First-principles data

crystal	system	method	remark	result
ceria (CeO2)	Va_{O}	r2SCAN	a lower state of v_O(+1) may be missing	charge-state transition level (2+/+) referenced to the VBM 2.13 eV
m-HfO2	Sc_{Hf}-Va_{O} pair	HSE06	at or just beyond a band edge in HSE06	charge-state transition level (2-/3-) referenced to the VBM 5.82 eV; charge-state transition level (2-/3-) under the CBM -0.13 eV